Calculated properties

Within r2SCAN+rVV10, Ge7As15Se78 glass (remark: a learned potential made the glass; this method failed its lab check; its conductivities tend to be low) is found to have a thermal conductivity at 300 K from Allen-Feldman theory of 0.136 W/(m·K) and a thermal diffusivity D at T = 300 K of 0.105 mm²/s.
Within r2SCAN+rVV10, Ge26Si18Te19Se37 glass (remark: a learned potential made the glass; this method failed its lab check; its conductivities tend to be low) is found to have a thermal conductivity at 300 K from Allen-Feldman theory of 0.151 W/(m·K) and a thermal diffusivity D at T = 300 K of 0.118 mm²/s.
Within r2SCAN+rVV10, Ga6Ge37Te57 glass (remark: a learned potential made the glass; this method failed its lab check; its conductivities tend to be low) is found to have a thermal conductivity at 300 K from Allen-Feldman theory of 0.160 W/(m·K) and a thermal diffusivity D at T = 300 K of 0.125 mm²/s.
Within r2SCAN+rVV10, (SiO2)0.758(Bi2O3)0.242 glass (remark: a learned potential made the glass; this method failed its lab check; its conductivities tend to be low) is found to have a thermal conductivity at 300 K from Allen-Feldman theory of 0.478 W/(m·K) and a thermal diffusivity D at T = 300 K of 0.258 mm²/s.
Within r2SCAN+rVV10, amorphous Mg50Si50 oxide (remark: a learned potential made the glass; this method failed its lab check; its conductivities tend to be low) is found to have a thermal conductivity at 300 K from Allen-Feldman theory of 1.07 W/(m·K) and a thermal diffusivity D at T = 300 K of 0.485 mm²/s.
(ZrO2)0.87(Nb2O5)0.13 glass was studied in r2SCAN+rVV10 (remark: a learned potential made the glass; this method failed its lab check; its conductivities tend to be low), where its thermal conductivity at 300 K from Allen-Feldman theory equals 1.01 W/(m·K) and its thermal diffusivity D at T = 300 K equals 0.408 mm²/s.
(In2O3)0.587(WO3)0.286(ZnO)0.127 glass was studied in r2SCAN+rVV10 (remark: a learned potential made the glass; this method failed its lab check; its conductivities tend to be low), where its thermal conductivity at 300 K from Allen-Feldman theory equals 0.712 W/(m·K) and its thermal diffusivity D at T = 300 K equals 0.296 mm²/s.
Within r2SCAN+rVV10, Sb30Te24Se46 glass (remark: a learned potential made the glass; this method failed its lab check; its conductivities tend to be low) is found to have a thermal conductivity at 300 K from Allen-Feldman theory of 0.163 W/(m·K) and a thermal diffusivity D at T = 300 K of 0.130 mm²/s.
(SiO2)0.61(CaO)0.39 glass was studied in r2SCAN+rVV10 (remark: a learned potential made the glass; this method failed its lab check; its conductivities tend to be low), where its thermal conductivity at 300 K from Allen-Feldman theory equals 0.849 W/(m·K) and its thermal diffusivity D at T = 300 K equals 0.426 mm²/s.
Within r2SCAN+rVV10, Ge28As31Te16Se25 glass (remark: a learned potential made the glass; this method failed its lab check; its conductivities tend to be low) is found to have a thermal conductivity at 300 K from Allen-Feldman theory of 0.150 W/(m·K) and a thermal diffusivity D at T = 300 K of 0.110 mm²/s.
Ga12Ge24Se64 glass was studied in r2SCAN+rVV10 (remark: a learned potential made the glass; this method failed its lab check; its conductivities tend to be low), where its thermal conductivity at 300 K from Allen-Feldman theory equals 0.176 W/(m·K) and its thermal diffusivity D at T = 300 K equals 0.130 mm²/s.
(Ta2O5)0.523(Y2O3)0.279(HfO2)0.198 glass was studied in r2SCAN+rVV10 (remark: a learned potential made the glass; this method failed its lab check; its conductivities tend to be low), where its thermal conductivity at 300 K from Allen-Feldman theory equals 0.787 W/(m·K) and its thermal diffusivity D at T = 300 K equals 0.335 mm²/s.
Within r2SCAN+rVV10, (ZnO)0.723(WO3)0.213(In2O3)0.064 glass (remark: a learned potential made the glass; this method failed its lab check; its conductivities tend to be low) is found to have a thermal conductivity at 300 K from Allen-Feldman theory of 0.621 W/(m·K) and a thermal diffusivity D at T = 300 K of 0.250 mm²/s.
amorphous Ta75Ti14Hf11 oxide was studied in r2SCAN+rVV10 (remark: a learned potential made the glass; this method failed its lab check; its conductivities tend to be low), where its thermal conductivity at 300 K from Allen-Feldman theory equals 0.730 W/(m·K) and its thermal diffusivity D at T = 300 K equals 0.315 mm²/s.
Al0.88Si0.12O0.624N0.624 glass was studied in r2SCAN+rVV10 (remark: a learned potential made the glass; this method failed its lab check; its conductivities tend to be low), where its thermal conductivity at 300 K from Allen-Feldman theory equals 1.50 W/(m·K) and its thermal diffusivity D at T = 300 K equals 0.639 mm²/s.
amorphous In55Si25Al13Zn7 oxide was studied in r2SCAN+rVV10 (remark: a learned potential made the glass; this method failed its lab check; its conductivities tend to be low), where its thermal conductivity at 300 K from Allen-Feldman theory equals 0.667 W/(m·K) and its thermal diffusivity D at T = 300 K equals 0.289 mm²/s.
Within r2SCAN+rVV10, Ga18As29S53 glass (remark: a learned potential made the glass; this method failed its lab check; its conductivities tend to be low) is found to have a thermal conductivity at 300 K from Allen-Feldman theory of 0.226 W/(m·K) and a thermal diffusivity D at T = 300 K of 0.148 mm²/s.
Within r2SCAN+rVV10, Ag14Te86 glass (remark: a learned potential made the glass; this method failed its lab check; its conductivities tend to be low) is found to have a thermal conductivity at 300 K from Allen-Feldman theory of 0.171 W/(m·K) and a thermal diffusivity D at T = 300 K of 0.138 mm²/s.
Within r2SCAN+rVV10, Ge47Te27Se26 glass (remark: a learned potential made the glass; this method failed its lab check; its conductivities tend to be low) is found to have a thermal conductivity at 300 K from Allen-Feldman theory of 0.172 W/(m·K) and a thermal diffusivity D at T = 300 K of 0.125 mm²/s.
Within r2SCAN+rVV10, amorphous C82H18 at 2.378 g/cm³ (remark: a learned potential made the glass; this method failed its lab check; its conductivities tend to be low) is found to have a thermal conductivity at 300 K from Allen-Feldman theory of 1.63 W/(m·K) and a thermal diffusivity D at T = 300 K of 0.872 mm²/s.
(Al2O3)0.474(Y2O3)0.281(SrO)0.246 glass was studied in r2SCAN+rVV10 (remark: a learned potential made the glass; this method failed its lab check; its conductivities tend to be low), where its thermal conductivity at 300 K from Allen-Feldman theory equals 0.857 W/(m·K) and its thermal diffusivity D at T = 300 K equals 0.386 mm²/s.
Within r2SCAN+rVV10, (La2O3)0.328(Al2O3)0.311(GeO2)0.361 glass (remark: a learned potential made the glass; this method failed its lab check; its conductivities tend to be low) is found to have a thermal conductivity at 300 K from Allen-Feldman theory of 0.697 W/(m·K) and a thermal diffusivity D at T = 300 K of 0.324 mm²/s.
(ZrO2)0.521(TiO2)0.438(La2O3)0.042 glass was studied in r2SCAN+rVV10 (remark: a learned potential made the glass; this method failed its lab check; its conductivities tend to be low), where its thermal conductivity at 300 K from Allen-Feldman theory equals 1.03 W/(m·K) and its thermal diffusivity D at T = 300 K equals 0.402 mm²/s.
Within r2SCAN+rVV10, amorphous Al51Si49 oxynitride with 37% N (remark: a learned potential made the glass; this method failed its lab check; its conductivities tend to be low) is found to have a thermal conductivity at 300 K from Allen-Feldman theory of 1.25 W/(m·K) and a thermal diffusivity D at T = 300 K of 0.572 mm²/s.